First-principles data

(101̄0) BaHg₅ surface (space group #191) by DFT (r2SCAN) -> surface energy γ 0.40 J/m^2
(100) Sr₄Sb₂Te surface (space group #122) by r²SCAN+rVV10 -> surface energy γ 0.65 J/m^2
(203̄) CoOs₂As₆ surface (space group #2), ISPIN = 1 by DFT (r2SCAN) -> surface energy γ 1.33 J/m^2
Rh3IrS6 (space group P-1), (001) surface by r²SCAN+rVV10 (remark: may be polar) -> surface energy γ 1.53 J/m^2
(001) MnCoSi₄ surface (space group #64), ISPIN = 1 by DFT (r2SCAN) (remark: may be polar) -> surface energy γ 2.20 J/m^2
(010) Fe₂Sn₃Sb surface (space group #42) by DFT (r2SCAN) -> surface energy γ 0.63 J/m^2
(112̄2) Sr₃Mg₂CdZn₃Sb₆ surface (space group #157) by DFT (r2SCAN) -> surface energy γ 0.36 J/m^2
(310) rutile GeO₂ surface (space group #136) by DFT (r2SCAN) -> surface energy γ 1.41 J/m^2
(102) KNaMg₂H₂F₄ surface (space group #123) by r²SCAN+rVV10 -> surface energy γ 0.81 J/m^2
(101) ordered In₀.₅Ga₀.₅S surface (space group #10) by r²SCAN+rVV10 (remark: perhaps lowered by a distortion) -> surface energy γ 0.56 J/m^2
(100) BeSiAs₂ surface (space group #115) by DFT (r2SCAN) (remark: may be polar) -> surface energy γ 1.14 J/m^2
(0001) Ti₄InC₃ surface (space group #194) by DFT (r2SCAN) -> surface energy γ 1.84 J/m^2